First-principles data

Task: estimate the r2SCAN meta-GGA result for NbMnRuZn (F-43m).
Answer: calculated band-gap energy 0.00 eV